Simulation summary

Within ωB97M-V/SMD//B3LYP-D4, the first intermediate in the aqueous cleavage of the Si-Ge bond of Si(OH)3-GeH3 (a cluster model of SiGe) by acid hydrolysis with H3O⁺ (3 further explicit waters, etchant at 1 mol/L, associative path; at this point: adduct) is found to have a Wiberg bond index of the Si–Ge bond to the leaving group of 0.88, an IAO net charge q(Si) of the central atom of 1.55 e and a net atomic charge of the leaving Ge from IAO population analysis of 0.14 e.
Within ωB97M-V//ωB97X-D3(BJ), the gas-phase dissociation V(NtBu)I3⁺ → VI3⁺ + NtBu (remark: not checked against measurements; the double hybrid and the other functionals disagree) is found to have a 0 K dissociation energy of 3.62 eV.
Within r²SCAN, a freestanding 1.19 nm thick membrane with (111) surface orientation, made of gold (Fm3̄m, #225) (slab of 5 atomic layers, ordered F adlayer (6.8 atoms/nm²) on the top surface, 300 K, transport along [101̄]) (remark: not checked against measurements) is found to have a ballistic Landauer conductance per width of 10.1 G₀/nm, a ballistic conductance per unit area of 0.655 ×10¹⁵ S/m², a ballistic conductance per unit area relative to bulk of 0.726, a conductivity ratio σ/σ_bulk assuming equal, constant relaxation times of 0.563 and a ballistic conductance ratio G/G_clean (same crystallographic direction) of 0.702.
Within HSE06-D3(BJ)//r2SCAN+rVV10, the reaction Ni* + 2 F* + H2(g) → Ni vacancy + NiHF(g) + HF(g) at a top Ni atom (originally bonded to 5 F) on (110) surface of NiF₂ (A = 1.20 nm² per surface cell) (remark: r2SCAN+rVV10 missed its lab check on which materials etch; a structure isn't fully relaxed) is found to have an overall energy of reaction per atom etched of 5.97 eV.
An O atom (bonded to 4 In at 2.14 to 2.35 Å) in indium gallium oxide (amorphous, 3 In per 1 Ga) (melt-quench model no. 5, without defects) was studied in r2SCAN with semicore states (remark: such values missed their lab check; a learned potential made the glass), where its ¹⁷O quadrupolar coupling constant C_Q equals 2.11 MHz.
Within optB86b-vdW, AbBcBbA BcCaCcB-stacked bilayer WSi₂N₄ with parallel layer orientation (strain: -4% biaxial, stacking order: bottom → top, anions: uppercase) (remark: not checked against measurements) is found to have a vertical separation between the closest atomic planes of neighboring layers of 2.988 Å, a potential step ΔV (upper minus lower vacuum) of 87.7 mV, an interlayer shear mode (SM) frequency for rigid layers of 13.1 cm⁻¹, a rigid-layer breathing mode frequency of 27.3 cm⁻¹ and an avg. ESP at upper-layer atoms minus avg. ESP at lower-layer atoms of 85.1 mV.
paired Nb_Mo and P_S substitutionals at adjacent sites in free-standing monolayer 2H-MoS₂ was studied in HSE (remark: may be a broken-symmetry spin state; such sites, shapes and spins missed their lab check), where its μ_spin, net, at charge +1 equals 1 μ_B and its μ_spin, net, at charge 0 equals 0.0 μ_B.
the product complex of the gas-phase protolysis RuCp2 + CH3C(O)OH → Ru(CH3C(O)O)Cp + CpH (singlet state) was studied in ωB97X-D3(BJ), where its molar entropy at 298 K and 1 bar referenced to the isolated reactants equals -153.7 J/(mol K) and its total Hirshfeld charge of the reactant 1 fragment equals 0.24 e.
A surface Al atom (bonded to 3 N, and to N of the adsorbate; 1.8 Å below the adsorbate-free surface's top heavy atom) beside intact adsorbed NH3 on AlN(0001) with 75% F coverage relative to the top-layer Al sites (1.00 nm⁻² coverage) was studied in PBEsol ΔSCF on r2SCAN+rVV10 geometries (remark: its lab check passed, but had no case like this; the slab has an unscreened polarization field; the slab's own field lowers the top's lines by roughly 0.55 eV against the substrate's; a bond of the surface opens), where its Al 2p3/2 binding energy shift relative to the substrate peak equals 0.02 eV.
Within r2SCAN with semicore states, a Ga atom (bonded to 4 O at 1.87 to 1.93 Å) in amorphous In-Ga-Zn oxide (In:Ga:Zn = 3:2:1) (defect-free, quenched sample 4) (remark: such values missed their lab check; a learned potential made the glass) is found to have a ⁷¹Ga NMR quadrupolar coupling parameter C_Q of 12.9 MHz.
Pt on Zr's site in monoclinic ZrO2 (P21/c) (charge -1, spin 1/2, about C1 symmetry, nucleus: O with 1 Pt at 2.15 Å and 3 Zr at 2.16 to 2.39 Å, 2.15 Å from the atom with the most spin) was studied in PBEsol on HSE06 geometries (remark: this charge is never the stable one), where its isotropic hyperfine interaction with the oxygen-17 nucleus equals -9.92 MHz, its axial component of the ¹⁷O hyperfine tensor, (A∥ − A_iso)/2 equals -2.26 MHz, its C_Q(¹⁷O) equals -4.16 MHz and its N↑ − N↓ in the atom's Voronoi cell equals 0.012 electrons.
S at a substitutional site in platinum was studied in GGA-PBEsol (remark: this method missed its lab check), where its trace of the relaxation volume tensor equals 2.0 Å3, its minimum dE_f/dε over defect orientations for biaxial tensile strain in the (111) plane equals -36 meV/%, its (dE_f/dε_∥)_max over orientations, (111) biaxial strain, tension positive equals -25 meV/% and its dE_f/dε (uniaxial stress ∥ [100], tensile ε > 0) equals -6 meV/%.
Within LDA on PBEsol geometries, randomly distributed substitutional Cl on Si sites in titanium disilicide (Fddd, #70) (Si-site fraction 18%, overall site fraction 11.9/100) is found to have a density of states at the Fermi level of 0.44 states/(eV atom).
an O vacancy with added H and F near the interface of orthorhombic Hf0.5Zr0.5O2(100) on amorphous SiO2 (d = 0.7 Å from interface 1, in the o-Hf₀.₅Zr₀.₅O₂ region) was studied in HSE (remark: one site in one model; its depth differs with its charge; not checked against measurements), where its E_b relative to isolated H and F atoms (positive if bound), charge state q = 0 before and after binding equals 8.89 eV.
Within RPBE//r2SCAN+rVV10, the reaction O-H* + Ti(NMe2)4 → O-Ti(NMe2)3* + HNMe2 (first ligand exchange) on hydroxylated h-La₂O₃(0001) with 10.0 OH/nm² (lateral cell area of 1.20 nm²) (remark: not checked against measurements) is found to have a binding energy before reaction (negative if bound) of 1.08 eV, a reaction energy from separated reactants to separated products of 0.00 eV, an E(separated products, best site found) − E(separated reactants) of -0.31 eV, an energy of the adsorbed products relative to the separated reactants, before desorption of 0.98 eV and a product desorption energy of -0.98 eV.
the reaction cyclo[C(CCH3)CHCHCHCH]* → cyclo[C(CCH2)CHCHCHCH]* + H* on Co/Si-terminated CoSi2(110) was studied in harmonic transition-state theory on r2SCAN+rVV10//rev-vdW-DF2 (remark: the same calculation in rev-vdW-DF2 missed its lab check on barriers), where its log10 of the backward rate constant in site⁻¹ s⁻¹ at 300 °C and unit coverages equals 10.5.